Simulation summary

compound & system & theory & remark & core-level F 1s binding energy (from the Fermi level, calibrated to one measured line) [eV] \\
\hline
Ru(0001)-p(2×2)-O (θ = 1/4, hcp sites) & F atom (bonded to Ru of the surface) of adsorbed atomic F, surface concentration Γ = 0.99 nm⁻² & PBEsol ΔSCF on r2SCAN+rVV10 geometries & its lab check passed, but had no case like this & 682.17 \\